Simulation summary

* tetragonal SnO, F diffusing interstitially, q=-1: RPA+ on HSE06's orbitals (remark: this method missed its lab check) migration energy within the (0 0 1) plane 0.16 eV
* GaN, As migration by the interstitial mechanism, wurtzite, charge -1: RPA+ on r2SCAN's orbitals (remark: In r2SCAN a form with the displaced host atom further from the guest, or the host further rearranged, lies up to 0.3 eV below the lowest compact form; this method missed its lab check) migration energy within the (0 0 1) plane 1.58 eV
* ZnSe, Ge diffusing interstitially, q=+2: r2SCAN (remark: this method missed its lab check) migration barrier in all three dimensions 0.83 eV
* polar orthorhombic HfO$_2$, vacancy-assisted diffusion of substitutional La on Hf sites, q=-5: RPA+ on HSE06's orbitals (remark: The r2SCAN search in 96 sites also met a path whose top is at only about 2.7 eV; this method missed its lab check) migration energy within the (0 1 0) plane 3.31 eV
* AlN, Mn diffusing interstitially, q=+2, unpaired electrons: 5: RPA+ on r2SCAN's orbitals (remark: this method missed its lab check) migration energy within the (0 0 1) plane 1.31 eV
* InGaAs2, Ni migration by the interstitial mechanism, ordered zinc-blende, charge 0: RPA+ on HSE06's orbitals (remark: The program warned of gap_may_close) migration barrier in all three dimensions 0.51 eV
* β-Ga$_2$O$_3$, Br diffusing interstitially, q=-1: RPA+ on r2SCAN's orbitals (remark: In r2SCAN a form with the displaced host atom further from the guest, or the host further rearranged, lies up to 0.2 eV below the lowest compact form; this method missed its lab check) migration energy along the [0 1 0] direction 0.74 eV
* Ge, S diffusing interstitially, q=0: r2SCAN migration barrier in all three dimensions 1.43 eV
* fluorite-type CaF$_2$, Li diffusing interstitially, q=+1: HSE06 energy barrier for three-dimensional migration 1.10 eV
* tetragonal SrTiO$_3$, Al diffusing interstitially, q=+3: HSE06 (remark: this method missed its lab check) migration barrier in all three dimensions 0.41 eV
* ordered zinc blende SiGe, Br diffusing interstitially, q=-1: RPA+ on HSE06's orbitals (remark: The program warned of gap_may_close; not checked against measurements) migration barrier in all three dimensions 1.32 eV
* triclinic BaMo(PO$_4$)$_2$ (No. 2), Ba vacancy diffusion, ion charge: 2, path: the easiest: HSE06 on a learned potential's paths barrier height for migration 1.69 eV
* zinc blende ZnS, vacancy-assisted diffusion of substitutional Sc on Zn sites, q=-1: r2SCAN energy barrier for three-dimensional migration 1.41 eV, highest saddle-point energy for solute jumps 0.46 eV
* ZnTe (F-43m), Cr migration by the interstitial mechanism, zinc-blende, charge 0, unpaired electrons: 4: r2SCAN (remark: The search reached its limit of time before it had tried every likely hop, so a lower path is likelier than usual; In r2SCAN, at the highest saddle, a mostly filled level lies 0.15 eV above the host's conduction edge, so with that method's gap the defect may not hold this charge there; The lowest form's or the saddle's largest moves, in the smaller cell and then in HSE06, add up to over 0.8 Å, so HSE06's value is less sure) energy barrier for three-dimensional migration 0.80 eV
* zinc blende BN, H diffusing interstitially, q=-1: RPA+ on r2SCAN's orbitals (remark: this method missed its lab check) migration barrier in all three dimensions 1.41 eV
* SiO2 (P3221), Fe migration by the interstitial mechanism, α-quartz, charge +1, unpaired electrons: 3: r2SCAN migration energy along [0 0 1] 0.17 eV, three-dimensional diffusion barrier (upper limit) 0.98 eV
* orthorhombic MgCdTe$_2$ (No. 26), Mg vacancy diffusion, ion charge: 2, path: the easiest: HSE06 on a learned potential's paths barrier height for migration 0.88 eV
* Y3Al5O12, Cu migration by the interstitial mechanism, garnet, charge +1: r2SCAN (remark: this method missed its lab check) migration barrier in all three dimensions 0.41 eV
* GaP (F-43m), Hf migration by the interstitial mechanism, zinc-blende, charge +4: r2SCAN energy barrier for three-dimensional migration 2.31 eV
* CdTe, B diffusing interstitially, q=+1: HSE06 (remark: this method missed its lab check) migration barrier in all three dimensions 0.83 eV
* GaAs, La diffusing interstitially, q=+3: r2SCAN energy barrier for three-dimensional migration 1.29 eV
* Mo (Im-3m), Mo migration by the interstitial mechanism, path: the easiest: r2SCAN on a learned potential's paths barrier height for migration 0.13 eV
* Si, Zn diffusing interstitially, q=+2: HSE06 energy barrier for three-dimensional migration 0.42 eV
* 4H-SiC, N diffusing interstitially, q=-1: CCSD(T) embedded in RPA+ (remark: this method missed its lab check) migration energy within the (0 0 1) plane 2.53 eV
* AlAs, vacancy-assisted diffusion of substitutional P on As sites, q=+1: r2SCAN (remark: The lowest form's or the saddle's largest moves, in the smaller cell and then in HSE06, add up to over 0.8 Å, so HSE06's value is less sure) energy barrier for three-dimensional migration 2.70 eV, highest saddle-point energy for solute jumps 2.70 eV
* MgO, P diffusing interstitially, q=+3: RPA+ on r2SCAN's orbitals (remark: this method missed its lab check) migration barrier in all three dimensions 1.97 eV
* rutile SnO$_2$, F diffusing interstitially, q=-1: CCSD(T) embedded in RPA+ (remark: this method missed its lab check) migration energy along the [0 0 1] direction 0.09 eV
* hexagonal Ni$_3$N, N vacancy diffusion, path: the easiest: r2SCAN on a learned potential's paths barrier height for migration 1.26 eV
* corundum Al$_2$O$_3$, In diffusing interstitially, q=+1: r2SCAN migration energy along [0 0 1] 1.58 eV, three-dimensional diffusion barrier (upper limit) 2.28 eV
* TaN (P-6m2), Pt migration by the vacancy mechanism, WC-type, on Ta's site, paired with a vacancy of Ta: r2SCAN migration barrier within the (0 0 1) plane 3.47 eV, highest saddle-point energy for solute jumps 2.92 eV, three-dimensional diffusion barrier (upper limit) 4.24 eV
* W (Im-3m), Al migration by the vacancy mechanism, bcc, on W's site, paired with a vacancy of W: r2SCAN energy barrier for three-dimensional migration 2.13 eV, highest saddle-point energy for solute jumps 0.68 eV, E$_a$ for diffusion 5.55 eV, vacancy formation energy 3.67 eV, E$_b$(sol–vac) (attraction positive) 0.25 eV
* rock salt SrO (No. 225), Sr vacancy diffusion, ion charge: 2, path: the easiest: r2SCAN on a learned potential's paths barrier height for migration 1.76 eV